Simulation summary

compound  system  method  remark  result
Au_4 cluster on the clean MgO(100) surface  minimum-energy configuration found, non-reacted with the surface  r2SCAN+rVV10  this method missed its lab check  Eb/n relative to isolated adatoms (positive = attractive) 1.09 eV; formation energy per atom relative to the bulk metal 1.38 eV; binding energy per atom relative to free atoms (positive = bound) 2.44 eV; splitting energy into 2-atom + 2-atom adsorbed clusters 0.87 eV
amorphous InGaZnO4 of low density (5.24 g/cm³)  O atom (bonded to 2 Ga and 1 Zn; 2.52 Å from the defect) at an O vacancy holding one H (charge -1; as H on metal; the missing O was bonded to 2 In and 1 Zn; nearest metals In at 1.6 Å, In at 1.8 Å, Zn at 2.2 Å, Zn at 2.6 Å and In at 3.4 Å)  r²SCAN  such values missed their lab check; a learned potential made the glass; metals trap two of the electrons, and in HSE06 such forms are almost never as stable as charge +1  electric quadrupole coupling constant C_Q of the O-17 nucleus 4.87 MHz; η (EFG) 0.63